Calculated properties

LaY3B24 [Pmmm] by DFT-r2SCAN => width of hyperbolic range 0.00 eV, mean interband ε2 from 800 to 2500 nm 2.9
SrIn4Ga2 [Cmmm] by DFT-r2SCAN => width of hyperbolic range 0.00 eV, mean interband ε2 from 800 to 2500 nm 60
HfRh6Sb [P4/mmm] by DFT-r2SCAN => width of hyperbolic range 0.00 eV, mean interband ε2 from 800 to 2500 nm 44
La2Pd4Ge3Si [P-4m2] by DFT-r2SCAN => width of hyperbolic range 0.00 eV, mean interband ε2 from 800 to 2500 nm 33
In8GaSn2 [Immm] by DFT-r2SCAN => width of hyperbolic range 0.00 eV, mean interband ε2 from 800 to 2500 nm 100
Ca2Cu3Ga4 [Fmmm] by DFT-r2SCAN => width of hyperbolic range 0.00 eV, mean interband ε2 from 800 to 2500 nm 50
YRh5 [P6/mmm] by DFT-r2SCAN => width of hyperbolic range 0.00 eV, mean interband ε2 from 800 to 2500 nm 60
YNiIn5 [P4/mmm] by DFT-r2SCAN => width of hyperbolic range 0.00 eV, mean interband ε2 from 800 to 2500 nm 33
Ca2ScRh5B2 [P4/mbm] by DFT-r2SCAN => width of hyperbolic range 0.00 eV, mean interband ε2 from 800 to 2500 nm 32
NiPd5 [P4/mmm] by DFT-r2SCAN => width of hyperbolic range 0.00 eV, mean interband ε2 from 800 to 2500 nm 46
Ca6Au5P [Cmmm] by DFT-r2SCAN => width of hyperbolic range 0.00 eV, mean interband ε2 from 800 to 2500 nm 26
Pd2AlBi [P4/mmm] by DFT-r2SCAN => width of hyperbolic range 0.00 eV, mean interband ε2 from 800 to 2500 nm 26
Ca2YAl9 [R-3m] by DFT-r2SCAN => width of hyperbolic range 0.00 eV, mean interband ε2 from 800 to 2500 nm 63
Sr2Ag3ZnGa4 [P-4m2] by DFT-r2SCAN => width of hyperbolic range 0.00 eV, mean interband ε2 from 800 to 2500 nm 32
Ca4PtZn [C2/c] by DFT-r2SCAN => width of hyperbolic range 0.00 eV, mean interband ε2 from 800 to 2500 nm 38
CaRhBi2 [P4/nmm] by r2SCAN+rVV10 => width of hyperbolic range 0.50 eV, mean interband ε2 from 800 to 2500 nm 28